DFT results

At the ωB97M-V//ωB97X-D3(BJ) level, gaseous GeFBr (name: bromofluorogermylene) shows a germanium 4p content of the orbital containing the added electron in the relaxed negative ion of 87 %, a bromine 4p content of the orbital containing the added electron in the relaxed negative ion of 6 %, a fluorine 2p content of the orbital containing the added electron in the relaxed negative ion of 4 % and an rms radius of the added electron's orbital at the anion equilibrium geometry of 2.0 Å.